dissociation of GeCl2Br2 into GeClBr2 and Cl in the gas phase | CCSD(T)//ωB97X-D3(BJ) (remark: not checked against measurements) | bond dissociation energy D_0: 3.73 eV
the gas-phase dissociation TeH(CF3) → Te(CF3) + H | r2SCAN-D4//ωB97X-D3(BJ) (remark: not checked against measurements) | bond dissociation energy D_0: 2.71 eV
gas-phase dissociation AsMe2(SMe) → AsMe(SMe) + CH3 | ωB97M-V//ωB97X-D3(BJ) (remark: not checked against measurements) | bond dissociation energy D_0: 2.57 eV
dissociation of MoHF4 into MoHF3 and F in the gas phase | B2GP-PLYP-D3(BJ)//ωB97X-D3(BJ) (remark: not checked against measurements) | bond dissociation energy D_0: 3.83 eV
removal of OH from gaseous MoF2(OH) to leave MoF2 | B2GP-PLYP-D3(BJ)//ωB97X-D3(BJ) (remark: not checked against measurements) | bond dissociation energy D_0: 4.46 eV
dissociation of LaFCl2 into LaFCl and Cl in the gas phase | CCSD(T)//ωB97X-D3(BJ) (remark: not checked against measurements) | bond dissociation energy D_0: 5.29 eV
the gas-phase dissociation GaH2(OiPr) → GaH2 + OiPr | CCSD(T)//ωB97X-D3(BJ) (remark: not checked against measurements) | bond dissociation energy D_0: 4.23 eV
the gas-phase dissociation InCl3(NMe3) → InCl2(NMe3) + Cl | B2GP-PLYP-D3(BJ)//ωB97X-D3(BJ) (remark: not checked against measurements) | bond dissociation energy D_0: 4.06 eV
removal of AsH3 from gaseous GaCl2(AsH3) to leave GaCl2 | B2GP-PLYP-D3(BJ)//ωB97X-D3(BJ) (remark: not checked against measurements) | bond dissociation energy D_0: 0.41 eV
the gas-phase dissociation GaH(AsH3) → GaH + AsH3 | r2SCAN-D4//ωB97X-D3(BJ) (remark: not checked against measurements) | bond dissociation energy D_0: 0.24 eV
gas-phase dissociation Si(OMe)3(OCH2CF3) → Si(OMe)3 + OCH2CF3 | PBE0-D3(BJ)//ωB97X-D3(BJ) (remark: not checked against measurements) | bond dissociation energy D_0: 5.12 eV
removal of OH from gaseous MgBr(OH) to leave MgBr | CCSD(T)//ωB97X-D3(BJ) (remark: not checked against measurements) | bond dissociation energy D_0: 4.70 eV